Crystal & Space group & System & Functional & Remark & Result \\
\hline
Hf$_{3}$Zn & P4/mmm, No. 123 & - & HSE06 & - & lowest optical phonon frequency at Γ (imaginary shown as negative) 91.34 1/cm \\
AlCaPt & P-62m, No. 189 & - & HSE06 & - & C$_{33}$ 158.1 GPa; C$_{44}$ 48.85 GPa; ν$_{H}$ 0.320; polycrystalline longitudinal elastic wave velocity v$_{l}$ 4.342 km/s; polycrystalline transverse sound velocity 2.235 km/s; θ$_{D}$^el 275.5 K \\
HfO$_{8}$TiZr$_{2}$ & Pm, No. 6 & +3% (001) biaxial strain & r2SCAN & - & strain energy 10.89 meV atom⁻¹; average in-plane stress (tensile positive) 2.926 GPa \\
Ra4S3O & C2/m & - & HISS & doubtful & electron effective mass m* 0.58 m_e \\